- alpha-quartz SiO2 [P3221], interstitial Pt, charge -1, spin 1/2, about C1 symmetry, nucleus: Pt with 1 Si at 2.20 Å and 2 O at 2.34 to 2.35 Å, part of the defect and with the most spin: r2SCAN on HSE06 geometries (remark: this charge is never the stable one) local spin population from Voronoi analysis 0.546 electrons
- 4H-SiC, complex formed by a vacant silicon site and the fluorine interstitial, 4H polytype, charge -2, spin 1/2, on the quasi-cubic site of Si, about Cs symmetry, nucleus: Si with 4 C at 1.82 to 1.90 Å, 1.82 Å from the atom with the most spin, mean of 2 alike: hybrid DFT (HSE06) local spin population from Voronoi analysis 0.005 electrons, s-orbital spin population in the atom's PAW sphere -0.004 electrons, local p-channel spin population (PAW-sphere projection) -0.009 electrons, d-orbital spin population in the atom's PAW sphere 0.010 electrons
- diamond cubic Si [Fd-3m], Au on Si's site next to interstitial H, charge 0, spin 1, about Cs symmetry, nucleus: Si with 3 Si at 2.33 to 2.35 Å and 1 Au at 2.36 Å, 2.36 Å from the atom with the most spin: DD-PBE0 on HSE06 geometries (remark: the ground state is unsure) local spin population from Voronoi analysis 0.108 electrons
- beta-Si₃N₄, complex formed by nitrogen-site carbon and nitrogen-site carbon, charge -1, spin 1/2, on the N site with 3 Si at a mean 1.73 Å and the N site with 3 Si at a mean 1.73 Å, about C3h symmetry, nucleus: C with 3 Si at 1.78 Å, part of the defect and with the most spin, mean of 2 alike: r2SCAN on HSE06 geometries (remark: this charge is never the stable one) local spin population from Voronoi analysis 0.407 electrons
- monoclinic HfO₂, hafnium-site yttrium, charge 0, spin 1/2, about C1 symmetry, nucleus: Hf with 7 O at 2.04 to 2.22 Å, 2.14 Å from the atom with the most spin, mean of 2 alike: hybrid DFT (HSE06) (remark: a lower, rearranged state exists) local spin population from Voronoi analysis -0.014 electrons, s-orbital spin population in the atom's PAW sphere -0.001 electrons, local p-channel spin population (PAW-sphere projection) -0.001 electrons, d-orbital spin population in the atom's PAW sphere -0.014 electrons
- HfSiO4 [I41/amd], N on O's site next to interstitial H, charge -1, spin 1/2, about C1 symmetry, nucleus: O with 1 Si at 1.60 Å and 2 Hf at 2.18 to 2.22 Å, 2.18 Å from the atom with the most spin: r2SCAN on HSE06 geometries (remark: this charge is never the stable one) local spin population from Voronoi analysis 0.033 electrons